Relaxed structures from a DFT study of these cases:
- C on O's site with added H near the interface of amorphous Al2O3 on amorphous InGaZnO4
- C on O's site near the interface of amorphous Al2O3 on amorphous InGaZnO4

They can include metastable forms and reference structures, such as a clean host or a free molecule. Learned potentials proposed many of the starting structures, and made any amorphous part.

A periodic cell (Al52CGa20HIn20O157Zn20, charge +3), relaxed in r2SCAN:
271
Lattice="11 0 0 0 11 0 0 0 25.6374" pbc="T T T"
O 7.552 9.469 0.23
O 0.265 9.905 0.242
Ga 8.303 3.728 0.309
In 2.578 3.93 0.524
Zn 6.969 0.251 0.703
Zn 3.56 0.524 0.697
O 5.685 7.184 0.691
In 9.389 9.071 1.043
Ga 5.694 5.294 1.076
O 8.976 5.303 1.086
In 3.566 7.485 1.115
O 5.844 3.226 1.177
In 10.945 6.125 1.18
O 1.386 7.706 1.17
O 3.843 5.356 1.381
O 9.085 2.642 1.619
Zn 10.987 2.889 1.64
O 0.42 0.962 1.75
O 3.097 2.169 1.696
O 3.292 9.871 1.718
Zn 1.42 9.628 1.843
O 0.925 4.459 2.216
O 5.813 0.283 2.397
O 8.735 10.626 2.416
O 9.593 7.529 2.545
Ga 5.754 2.121 2.564
O 6.387 5.574 2.879
Zn 8.416 5.803 2.911
Ga 10.306 0.325 3.038
O 4.263 7.703 3.131
Ga 2.839 2.024 3.479
Zn 8.843 2.91 3.502
O 0.31 9.72 3.474
In 4.209 9.882 3.582
O 7.125 2.151 3.83
O 0.996 6.705 3.775
O 4.587 2.716 3.906
Zn 4.944 4.725 3.925
Ga 1.286 4.862 4.009
Ga 10.655 7.965 3.992
In 7.32 10.902 4.083
O 9.357 4.585 4.249
Zn 2.825 7.118 4.284
In 6.002 7.34 4.325
O 1.63 2.999 4.41
O 2.904 0.445 4.457
O 10.068 1.481 4.457
O 3.181 5.191 4.6
O 5.948 9.411 4.569
Zn 1.46 10.1 5.002
O 7.89 6.938 5.058
O 2.897 8.842 5.159
Ga 5.847 2.481 5.425
O 8.704 9.979 5.393
O 6.186 4.315 5.543
Zn 0.176 2.888 5.729
O 10.655 8.137 5.804
O 6.652 0.921 5.93
In 8.304 5.044 5.949
O 0.85 4.856 5.964
O 4.995 6.848 6.156
In 9.708 0.474 6.354
In 2.812 4.037 6.374
Zn 2.888 0.907 6.532
O 4.269 2.391 6.558
In 8.647 8.236 6.628
Zn 0.31 6.519 6.743
O 0.711 10.719 6.669
In 3.784 8.289 6.974
O 9.901 2.461 7.137
O 1.67 2.407 7.184
Zn 5.731 5.404 7.286
O 4.104 10.487 7.302
O 9.428 6.303 7.381
In 6.338 10.798 7.605
O 1.724 7.648 7.654
O 7.512 4.397 7.811
O 7.01 8.819 7.848
Ga 0.77 9.256 7.799
O 8.434 0.356 8.057
O 4.032 4.444 8.109
In 8.188 2.519 8.474
Ga 4.498 2.592 8.461
O 6.163 1.834 8.627
O 10.087 8.993 8.596
In 0.436 2.7 8.866
Zn 8.704 5.444 9.009
O 4.063 8.389 9.071
O 5.824 6.155 9.181
O 1.868 9.832 9.229
Ga 3.73 10.377 9.158
O 3.47 1.341 9.423
O 9.644 3.745 9.627
In 6.158 8.149 9.646
Ga 4.402 5.22 9.829
Zn 2.271 7.737 9.774
O 5.579 10.355 9.83
In 9.359 10.796 9.823
O 10.983 1.016 10.012
O 1.833 3.772 10.083
Ga 10.019 7.846 10.107
O 8.375 6.993 10.191
O 0.53 6.866 10.373
Zn 6.21 1.192 10.499
O 8.153 1.456 10.494
O 4.688 3.497 10.514
Zn 1.454 10.911 10.771
O 3.222 6.235 10.854
Ga 3.047 2.628 10.976
O 9.906 9.362 11.266
In 1.054 5.139 11.49
In 9.297 2.788 11.605
O 2.926 9.577 11.652
O 2.203 1.279 11.807
Zn 7.716 6.26 11.942
Zn 4.727 10.254 11.918
O 5.655 8.476 12.01
O 5.78 5.82 12.107
O 5.427 1.013 12.216
Ga 4.404 7.009 12.155
O 0.103 3.368 12.326
O 8.462 4.55 12.412
Zn 5.226 4.043 12.508
O 3.349 3.603 12.883
Ga 9.828 8.833 13.043
O 8.258 7.807 13.104
Ga 2.29 9.07 13.322
O 8.412 1.6 13.375
O 0.565 8.176 13.354
O 0.521 5.46 13.502
O 3.282 7.413 13.464
Ga 1.881 1.399 13.591
Ga 6.552 1.397 13.627
Ga 6.659 8.519 13.715
O 6.407 3.297 13.787
H 4.215 2.042 13.872
C 3.336 2.67 13.98
Al 7.936 4.144 14.029
O 1.509 10.663 14.01
Al 0.04 3.814 14.091
O 6.582 10.293 14.157
O 0.332 1.993 14.454
Al 0.649 6.845 14.528
O 9.599 9.847 14.534
In 9.556 0.878 14.948
O 9.415 3.726 14.981
O 7.49 5.609 14.951
O 3.165 9.196 15.113
O 5.807 7.646 15.198
O 3.502 3.298 15.28
Al 3.65 7.477 15.32
O 5.705 1.363 15.417
O 4.182 5.734 15.363
O 10.218 7.139 15.516
O 1.975 6.682 15.614
O 1.031 4.05 15.672
Al 5.859 5.761 15.759
Al 2.006 10.346 15.757
Al 6.414 10.828 15.833
Al 2.614 4.976 15.889
Al 8.657 6.452 16.046
Al 9.886 8.886 16.01
O 2.215 1.039 16.237
Al 1.065 2.337 16.2
Al 4.878 2.664 16.29
O 8.061 0.2 16.395
O 8.257 8.201 16.396
O 0.452 9.658 16.426
O 5.819 4.121 16.629
O 10.406 1.847 16.744
Al 9.517 3.44 16.838
O 5.573 9.687 16.831
Al 6.57 8.181 16.971
O 8.875 5.104 17.201
O 3.933 7.646 17.27
O 7.926 2.779 17.406
O 6.663 6.362 17.361
O 2.737 10.192 17.618
Al 7.192 4.394 17.687
O 2.528 5.122 17.701
O 4.329 1.986 17.824
Al 4.182 9.279 17.843
Al 7.929 1.102 17.918
O 1.519 2.595 18.028
Al 2.668 1.094 18.115
Al 0.972 9.585 18.15
Al 2.729 6.799 18.279
O 10.294 3.524 18.535
O 1.405 7.929 18.529
O 6.454 0.48 18.631
Al 1.209 4.308 18.66
O 6.773 8.469 18.747
O 10.232 9.097 18.666
Al 10.861 1.79 18.769
O 0.902 0.233 18.852
O 9.315 0.832 18.947
O 0.157 5.738 18.864
Al 7.231 6.782 19.221
Al 9.484 5.055 19.266
O 8.979 6.823 19.341
Al 10.736 7.43 19.297
Al 5.135 1.527 19.434
O 7.46 4.782 19.38
O 4.535 9.333 19.623
Al 9.472 10.265 19.748
O 3.391 0.913 19.809
Al 6.366 9.932 19.829
O 3.449 6.689 19.902
O 1.92 4.226 20.337
O 5.995 2.805 20.437
O 5.936 6.393 20.382
O 0.478 1.925 20.497
O 7.972 10.142 20.555
Al 4.811 7.754 20.741
Al 0.968 0.194 20.775
Al 6.137 4.625 20.829
O 5.563 0.36 20.87
O 2.092 9.781 20.853
Al 3.781 10.519 20.933
O 9.799 4.704 20.977
O 0.138 7.46 21.019
Al 2.962 5.477 21.08
O 10.451 10.363 21.15
Al 1.334 3.015 21.513
O 6.16 8.783 21.472
O 4.384 4.571 21.661
Al 6.59 1.654 21.828
Al 1.676 8.171 21.798
Al 0.074 5.781 21.871
O 3.591 8.185 22.02
O 1.839 6.263 22.184
Al 7.565 9.594 22.184
O 8.259 2.336 22.258
O 7.191 4.855 22.32
Al 8.869 4.186 22.413
O 2.716 2.438 22.51
O 1.008 0.462 22.581
O 0.48 3.994 22.666
O 3.877 10.926 22.759
Al 4.145 3.373 22.948
Al 10.606 10.229 22.929
O 6.973 0.098 23.025
O 9.049 9.065 23.028
O 5.613 2.404 23.14
O 9.786 5.93 23.123
Al 2.486 0.843 23.336
O 0.774 8.842 23.297
Al 6.577 5.749 23.731
O 5.014 6.413 23.656
Al 4.134 7.883 23.656
Al 9.268 7.448 23.796
Al 5.345 10.814 23.767
Al 8.704 1.711 23.877
O 9.997 0.526 24.216
O 9.33 3.524 24.211
O 7.569 7.155 24.221
O 5.348 9.106 24.258
Al 0.113 3.935 24.354
O 4.055 3.461 24.715
O 2.835 8.05 24.812
O 2.163 0.517 24.996
Al 5.717 2.635 25.031
Al 1.046 8.379 25.034
O 6.7 4.598 25.112
O 7.507 1.949 25.194
O 1.007 5.146 25.247
Al 6.537 8.208 25.221
O 5.204 0.799 25.258
O 10.269 7.647 25.255
O 0.611 2.575 25.363
Al 0.451 0.74 25.512

A periodic cell (Al52CGa20HIn20O157Zn20, charge +1), relaxed in r2SCAN:
271
Lattice="11 0 0 0 11 0 0 0 25.6374" pbc="T T T"
Ga 8.258 3.704 0.3
O 7.577 9.454 0.279
O 0.248 9.902 0.294
In 2.549 3.904 0.502
Zn 6.852 0.214 0.585
Zn 3.562 0.463 0.651
O 5.687 7.177 0.689
Ga 5.672 5.269 1.042
O 8.964 5.289 1.032
In 10.936 6.111 1.083
In 3.533 7.473 1.123
O 1.362 7.689 1.135
In 9.403 9.043 1.142
O 5.852 3.163 1.186
O 3.827 5.34 1.357
O 3.069 2.144 1.598
O 8.996 2.623 1.617
O 3.325 9.736 1.563
Zn 10.903 2.854 1.69
O 0.363 0.939 1.786
Zn 1.464 9.603 1.877
O 5.656 0.203 2.176
O 0.858 4.457 2.173
Ga 5.749 1.986 2.544
O 9.745 7.432 2.552
O 8.838 10.377 2.744
O 6.417 5.48 2.817
Zn 8.524 5.687 2.895
O 4.34 7.713 3.112
Ga 10.415 0.222 3.184
Ga 2.814 1.928 3.382
In 4.373 9.872 3.405
Zn 8.718 2.747 3.513
O 0.501 9.674 3.588
O 1.28 6.725 3.768
O 7.053 1.853 3.875
O 4.565 2.586 3.871
Zn 4.96 4.604 3.883
Ga 1.342 4.854 3.928
In 6.193 7.297 4.026
Ga 10.875 7.88 3.971
O 2.957 0.272 4.113
O 1.62 2.923 4.304
O 9.205 4.436 4.252
O 9.96 1.445 4.442
In 7.63 10.882 4.535
O 3.208 5.084 4.572
Zn 3.075 7.066 4.557
O 6.075 9.386 4.626
O 8 6.934 4.959
Zn 1.753 10.083 5.103
O 3.203 8.828 5.323
O 6.174 4.082 5.427
Ga 5.697 2.271 5.459
Zn 10.951 2.71 5.557
O 0.669 4.722 5.777
O 5.177 6.724 5.831
O 10.724 7.962 5.769
In 8.195 5.017 5.935
O 8.955 10.144 5.957
O 6.61 0.864 6.19
In 2.614 3.832 6.215
O 4.105 2.297 6.589
In 8.77 8.179 6.632
In 4.862 8.618 6.591
Zn 0.226 6.321 6.739
O 1.131 10.502 6.895
Zn 5.489 5.19 6.963
O 1.324 2.363 7.056
O 9.615 2.388 7.173
Zn 2.698 0.832 7.274
In 10.046 0.191 7.386
O 9.31 6.214 7.389
O 4.273 10.439 7.636
O 1.719 7.144 7.715
O 6.86 8.745 7.651
O 7.215 4.513 7.781
O 3.818 4.654 7.851
Ga 1.136 8.866 7.906
In 6.386 10.883 8.023
Ga 4.318 2.849 8.44
O 10.334 9.018 8.423
In 7.955 2.608 8.503
O 8.325 0.308 8.693
O 5.944 1.92 8.71
In 0.109 3.031 8.67
O 4.405 7.85 8.677
Zn 3.046 6.311 8.893
O 3.002 1.657 9.142
Zn 8.378 5.589 9.078
Ga 3.898 9.566 9.296
O 10.851 0.994 9.358
O 2.085 9.621 9.376
O 9.348 3.901 9.622
In 6.371 7.909 9.614
O 1.47 4.104 9.809
Zn 1.599 0.353 9.965
O 8.437 7.42 10.044
Ga 10.129 8.167 10.081
O 5.568 9.958 10.09
O 6.488 5.848 10.214
O 4.434 3.421 10.296
O 0.402 6.991 10.495
In 9.258 0.366 10.636
Zn 5.801 1.821 10.646
O 7.784 1.891 10.705
Ga 2.639 2.92 10.713
O 3.673 6.172 10.79
Ga 5.162 4.935 11.15
O 9.964 9.569 11.343
O 1.83 1.442 11.504
In 0.731 5.3 11.496
In 8.919 3.237 11.726
Zn 7.785 6.659 11.818
Ga 4.07 7.538 11.942
O 3.421 9.306 11.856
O 5.901 7.88 12.122
O 5.067 1.196 12.217
Zn 5.127 10.314 12.198
O 10.8 3.636 12.332
O 2.435 4.035 12.323
O 8.47 5.065 12.513
O 9.908 1.12 12.646
Ga 0.764 1.29 12.969
H 2.048 3.426 12.99
C 5.253 4.308 13.026
O 8.364 8.03 13.173
Ga 9.855 9.14 13.162
Ga 2.217 9.184 13.291
Ga 5.649 2.428 13.457
O 3.231 7.176 13.515
O 0.539 8.334 13.477
Zn 3.575 5.152 13.588
O 7.574 2.632 13.663
O 0.581 5.648 13.66
Ga 6.686 8.417 13.803
O 1.493 10.834 13.84
O 6.17 5.009 13.872
O 6.202 10.188 13.929
Al 0.026 4.055 14.14
Al 7.915 4.466 14.081
O 1.046 2.583 14.237
O 9.539 10.171 14.645
In 9.093 1.325 14.737
Al 0.583 7.032 14.703
O 9.43 3.765 14.886
O 3.081 9.259 14.996
O 5.251 1.634 15.171
O 7.755 5.832 15.201
O 5.745 7.655 15.246
Al 3.607 7.561 15.396
Al 6.068 0.062 15.486
O 4.082 5.797 15.51
Al 5.901 5.761 15.553
Al 1.964 10.524 15.602
O 10.22 7.4 15.74
O 3.046 3.512 15.783
O 1.928 6.845 15.78
O 0.654 4.326 16.036
O 7.673 0.529 16.104
Al 1.396 2.579 16.053
Al 9.851 9.163 16.114
O 2.295 1.087 16.243
Al 2.43 5.138 16.183
Al 4.599 2.864 16.337
O 10.55 1.945 16.43
Al 8.69 6.704 16.365
O 8.193 8.479 16.43
O 0.524 9.774 16.359
O 5.841 4.166 16.543
Al 9.817 3.62 16.733
O 5.501 9.87 16.696
Al 6.498 8.322 16.913
O 8.088 2.91 17.282
O 9.015 5.203 17.295
O 3.939 7.778 17.309
O 6.758 6.475 17.365
Al 7.275 4.469 17.565
Al 7.851 1.234 17.736
O 2.762 10.26 17.65
O 4.341 2.047 17.864
O 2.496 5.278 17.927
Al 4.229 9.42 17.854
O 1.557 2.643 18.027
Al 2.67 1.144 18.098
Al 1.025 9.658 18.064
Al 2.744 6.957 18.374
O 10.358 3.553 18.531
O 10.199 9.167 18.503
O 6.472 0.586 18.634
Al 10.896 1.823 18.628
O 1.386 8.029 18.581
O 9.309 0.842 18.674
Al 1.145 4.346 18.715
O 6.651 8.58 18.701
O 0.884 0.262 18.821
O 0.124 5.811 18.941
Al 9.443 5.118 19.207
Al 7.176 6.868 19.155
O 7.427 4.831 19.312
O 8.931 6.938 19.281
Al 10.705 7.516 19.277
Al 5.134 1.605 19.438
O 4.52 9.43 19.649
Al 9.465 10.351 19.618
O 3.371 0.986 19.824
Al 6.357 10.044 19.804
O 3.457 6.791 19.974
O 0.439 1.957 20.43
O 5.995 2.875 20.435
O 1.876 4.263 20.386
O 5.947 6.471 20.384
O 7.985 10.202 20.484
Al 0.944 0.242 20.715
Al 6.159 4.691 20.786
Al 4.821 7.832 20.771
O 5.566 0.437 20.871
O 9.736 4.787 20.932
O 2.073 9.832 20.854
Al 3.746 10.587 20.914
O 0.093 7.56 21.011
Al 2.938 5.517 21.083
O 10.42 10.408 21.065
Al 1.271 3.015 21.504
O 6.168 8.865 21.471
O 4.371 4.62 21.645
Al 6.591 1.729 21.803
Al 0.021 5.849 21.804
Al 1.662 8.227 21.792
O 3.584 8.245 22.046
Al 7.597 9.655 22.122
O 8.27 2.363 22.231
O 1.783 6.307 22.16
O 7.194 4.881 22.304
Al 8.89 4.217 22.396
O 0.97 0.527 22.524
O 2.671 2.49 22.526
O 0.342 3.956 22.637
O 3.846 10.97 22.728
Al 4.129 3.41 22.921
Al 10.592 10.272 22.868
O 6.992 0.135 22.998
O 9.048 9.092 22.98
O 5.606 2.454 23.11
O 9.769 5.972 23.096
Al 2.444 0.872 23.318
O 0.766 8.913 23.292
O 5.018 6.443 23.644
Al 6.573 5.76 23.717
Al 4.126 7.906 23.669
Al 5.337 10.821 23.685
Al 8.678 1.706 23.849
Al 9.253 7.486 23.775
O 9.98 0.525 24.19
O 9.283 3.533 24.218
O 7.564 7.168 24.217
Al 0.074 3.892 24.344
O 5.354 9.133 24.262
O 4.046 3.49 24.693
O 2.808 8.034 24.791
O 2.113 0.507 24.969
Al 5.689 2.639 25.007
Al 1.031 8.416 25.028
O 6.658 4.587 25.097
O 5.157 0.814 25.152
O 7.472 1.929 25.154
O 1.01 5.108 25.184
O 10.25 7.677 25.232
Al 6.539 8.217 25.226
O 0.542 2.553 25.39
Al 0.418 0.723 25.543

A periodic cell (Al52CGa20HIn20O157Zn20, charge +4, net moment 1 μB), relaxed in r2SCAN:
271
Lattice="11 0 0 0 11 0 0 0 25.6374" pbc="T T T"
O 7.554 9.467 0.235
Ga 8.303 3.722 0.305
O 0.262 9.903 0.251
In 2.587 3.931 0.522
Zn 6.973 0.25 0.691
Zn 3.56 0.508 0.687
O 5.682 7.183 0.684
In 9.39 9.066 1.045
Ga 5.703 5.295 1.07
O 8.983 5.293 1.086
In 3.568 7.48 1.113
O 5.86 3.227 1.169
In 10.946 6.123 1.172
O 1.387 7.701 1.175
O 3.852 5.349 1.401
O 9.091 2.631 1.613
Zn 10.989 2.892 1.632
O 3.111 2.162 1.683
O 3.291 9.86 1.714
O 0.432 0.965 1.756
Zn 1.419 9.622 1.845
O 0.928 4.458 2.216
O 5.807 0.265 2.397
O 8.734 10.624 2.423
Ga 5.735 2.104 2.535
O 9.584 7.524 2.55
O 6.395 5.579 2.878
Zn 8.42 5.797 2.903
Ga 10.306 0.331 3.03
O 4.274 7.703 3.134
Ga 2.837 2.018 3.462
Zn 8.831 2.909 3.486
O 0.296 9.716 3.471
In 4.217 9.88 3.571
O 7.116 2.137 3.803
O 0.987 6.706 3.786
O 4.587 2.722 3.878
Zn 4.932 4.729 3.892
Ga 1.284 4.864 4.002
Ga 10.643 7.963 3.995
In 7.32 10.892 4.076
O 9.358 4.572 4.25
Zn 2.818 7.123 4.263
In 6.01 7.339 4.325
O 2.895 0.436 4.437
O 1.646 3.001 4.41
O 10.065 1.48 4.46
O 3.18 5.2 4.599
O 5.94 9.416 4.599
Zn 1.453 10.085 4.984
O 7.895 6.939 5.065
O 2.894 8.839 5.156
Ga 5.875 2.481 5.37
O 8.687 9.968 5.41
O 6.188 4.313 5.533
Zn 0.16 2.885 5.696
O 10.66 8.141 5.813
O 6.707 0.952 5.944
In 8.3 5.042 5.942
O 0.842 4.845 5.96
O 5.016 6.836 6.166
In 9.705 0.464 6.345
In 2.804 4.017 6.341
Zn 2.858 0.875 6.493
O 4.266 2.358 6.47
In 8.65 8.224 6.636
Zn 0.309 6.51 6.733
O 0.719 10.718 6.661
In 3.793 8.276 6.953
O 9.907 2.451 7.139
O 1.676 2.392 7.169
Zn 5.739 5.389 7.284
O 4.128 10.482 7.284
O 9.428 6.296 7.385
In 6.363 10.777 7.576
O 1.728 7.637 7.653
O 7.512 4.388 7.811
Ga 0.775 9.249 7.784
O 7.02 8.811 7.874
O 8.452 0.353 8.071
O 4.051 4.374 8.115
Ga 4.522 2.53 8.315
In 8.183 2.511 8.467
O 6.165 1.82 8.641
O 10.101 9 8.604
In 0.405 2.686 8.822
Zn 8.701 5.438 9.009
O 4.064 8.363 9.058
Ga 3.738 10.337 9.125
O 5.812 6.127 9.195
O 1.882 9.846 9.21
O 3.466 1.354 9.333
O 9.641 3.734 9.63
Zn 2.265 7.703 9.733
In 6.154 8.128 9.654
Ga 4.386 5.192 9.82
O 5.545 10.352 9.847
In 9.396 10.806 9.831
O 1.794 3.781 10.037
O 0.029 1.028 10.079
Ga 10.008 7.849 10.109
O 8.369 6.984 10.199
O 0.522 6.865 10.364
Zn 6.221 1.17 10.509
O 8.164 1.449 10.503
O 4.641 3.522 10.64
Ga 3.026 2.585 10.752
Zn 1.491 10.896 10.797
O 3.21 6.215 10.851
O 9.898 9.36 11.273
In 1.036 5.148 11.475
In 9.315 2.788 11.604
O 2.895 9.614 11.658
O 2.345 1.317 11.813
Zn 4.724 10.25 11.904
Zn 7.722 6.254 11.958
O 5.638 8.467 12.005
O 5.424 1.015 12.229
O 5.787 5.812 12.158
Ga 4.402 6.984 12.159
O 0.14 3.355 12.336
O 8.467 4.536 12.418
Zn 5.258 4.007 12.477
O 3.299 3.727 13.106
O 8.25 7.811 13.111
Ga 9.814 8.845 13.053
Ga 2.287 9.062 13.321
O 8.425 1.614 13.393
O 0.558 8.198 13.358
Ga 1.787 1.397 13.505
O 0.485 5.49 13.487
O 3.279 7.414 13.458
Ga 6.563 1.379 13.632
Ga 6.644 8.515 13.714
O 6.397 3.284 13.798
H 4.051 1.965 13.872
Al 7.933 4.133 14.035
O 1.513 10.685 13.992
C 3.401 2.832 14.067
Al 0.041 3.852 14.097
O 6.59 10.294 14.157
O 0.368 2.03 14.458
Al 0.635 6.866 14.527
O 9.602 9.861 14.546
O 7.483 5.603 14.949
In 9.549 0.885 14.974
O 9.425 3.731 14.984
O 3.16 9.212 15.093
O 5.784 7.643 15.191
Al 3.659 7.492 15.318
O 5.682 1.348 15.414
O 3.51 3.267 15.358
O 4.167 5.729 15.372
O 10.21 7.151 15.524
O 1.967 6.716 15.609
O 1.063 4.068 15.66
Al 5.851 5.759 15.757
Al 2.013 10.364 15.757
Al 6.413 10.819 15.838
Al 2.594 5.037 15.928
Al 8.646 6.459 16.045
Al 9.881 8.896 16.031
O 2.226 1.06 16.22
Al 1.077 2.358 16.22
O 8.052 0.21 16.404
Al 4.92 2.634 16.352
O 8.241 8.209 16.386
O 0.458 9.675 16.418
O 5.818 4.118 16.634
O 10.411 1.861 16.727
Al 9.507 3.446 16.847
O 5.568 9.682 16.829
Al 6.562 8.178 16.98
O 8.87 5.109 17.197
O 3.925 7.656 17.271
O 7.917 2.782 17.406
O 6.657 6.361 17.355
O 2.741 10.205 17.608
Al 7.191 4.407 17.692
O 2.52 5.146 17.722
Al 7.919 1.107 17.933
O 4.326 1.979 17.858
Al 4.182 9.287 17.853
O 1.522 2.608 18.03
Al 2.662 1.093 18.136
Al 0.971 9.594 18.145
Al 2.732 6.82 18.304
O 10.289 3.526 18.535
O 1.403 7.942 18.533
O 6.446 0.479 18.636
O 10.224 9.104 18.644
Al 1.204 4.32 18.68
O 0.908 0.245 18.842
Al 10.859 1.798 18.785
O 6.769 8.468 18.75
O 9.318 0.836 18.941
O 0.148 5.744 18.86
Al 7.23 6.787 19.236
Al 9.479 5.062 19.276
O 8.977 6.831 19.343
Al 10.733 7.436 19.299
O 7.464 4.787 19.384
Al 5.13 1.52 19.465
O 4.533 9.333 19.629
Al 9.47 10.266 19.745
O 3.381 0.908 19.83
Al 6.364 9.93 19.839
O 3.45 6.697 19.919
O 1.919 4.233 20.346
O 6.001 2.803 20.443
O 5.935 6.391 20.388
O 0.482 1.929 20.498
O 7.973 10.147 20.555
Al 0.974 0.197 20.777
Al 6.137 4.623 20.838
Al 4.815 7.754 20.755
O 2.086 9.777 20.848
O 5.563 0.356 20.881
Al 3.775 10.505 20.948
O 9.803 4.705 20.98
O 0.139 7.462 21.018
Al 2.965 5.48 21.094
O 10.456 10.363 21.141
Al 1.335 3.016 21.522
O 6.168 8.782 21.471
O 4.386 4.567 21.663
Al 6.599 1.652 21.837
Al 1.675 8.175 21.802
Al 0.076 5.785 21.878
O 3.593 8.205 22.024
O 1.841 6.272 22.192
Al 7.57 9.595 22.187
O 8.267 2.336 22.26
O 7.195 4.855 22.322
Al 8.873 4.189 22.418
O 2.716 2.441 22.517
O 1.008 0.465 22.577
O 0.482 3.999 22.669
O 3.875 10.927 22.765
Al 10.608 10.23 22.926
O 6.977 0.097 23.027
Al 4.148 3.372 22.95
O 9.055 9.066 23.026
O 5.616 2.401 23.141
O 9.785 5.931 23.125
Al 2.484 0.844 23.339
O 0.775 8.847 23.3
O 5.016 6.42 23.642
Al 6.578 5.755 23.728
Al 4.134 7.889 23.659
Al 9.269 7.45 23.796
Al 5.347 10.817 23.768
Al 8.713 1.711 23.877
O 10.003 0.524 24.217
O 9.335 3.523 24.213
O 7.57 7.161 24.219
O 5.349 9.11 24.261
Al 0.118 3.933 24.357
O 4.063 3.467 24.717
O 2.834 8.049 24.815
O 2.16 0.507 24.995
Al 5.723 2.637 25.026
Al 1.046 8.381 25.035
O 6.705 4.604 25.109
O 7.511 1.948 25.19
O 1.016 5.143 25.248
Al 6.538 8.211 25.22
O 5.208 0.8 25.26
O 10.272 7.646 25.256
O 0.617 2.571 25.363
Al 0.452 0.737 25.513
